Simulation summary

SrPbSn2O6 in I-42m, +1% strain applied along the [001] axis | DFT-PBE | volume per atom 13.9 Å^3/atom